Computed values

Formula  Space group  Theory  Remark  Energy ħω_pl of the lowest plasma resonance (highest-conductivity or mean polarisation) [eV]
NdGeSi  #74  r2SCAN, for the best-conducting or the mean polarisation  -  14.72
L12 trinickel silicide  -  r2SCAN, for the best-conducting or the mean polarisation  above a zero of ε1 at 0.23 eV that is too damped to count  20.18